| Compound | Case | Method | Remark | Result |
|---|---|---|---|---|
| clean Ir(111) surface after uptake of 5.2 N atoms/nm² | reaction 1/2 N2(g) → N(surface), 0.76 nm² slab cell | rev-vdW-DF2//r²SCAN+rVV10 | r2SCAN+rVV10 missed its lab check | integral reaction energy at this coverage, averaged from zero coverage -0.11 eV; mean ΔE$_{rxn}$ from 3.9 nm⁻² up to this coverage 0.03 eV |
| initially bare Si0.5Ge0.5(100), with buckled dimers (p(2×2)), after adsorbing 8.2 F per nm² | reaction 1/2 F2(g) → F(surface), 1.23 nm² slab cell | RPBE//r²SCAN+rVV10 | r2SCAN+rVV10 missed its lab check on metals; a rebuilt layer, which a real surface needn't reach; one random arrangement of the alloy | integral reaction energy at this coverage, averaged from zero coverage -4.04 eV; mean ΔE$_{rxn}$ from 6.5 nm⁻² up to this coverage -4.09 eV |